| Compound | System | Functional | Remark | Harmonic frequency [cm-1] | Harmonic wavenumber ν̃ of the deuterated analogue (D instead of H) [cm-1] |
|---|---|---|---|---|---|
| (101̄0) surface of AlN with one OH group bonded to each outermost aluminum and one hydrogen atom to each outermost nitrogen | band of the O-H stretch of hydrogen-bonded OH bonded to Al and Hf (one mode per cell) at the reacting site after the step O-H* + HfCl4 → O-HfCl3* + HCl, 0.9 nm² surface cell | r²SCAN+rVV10 | the product may have lower forms | 3468 | 2526 |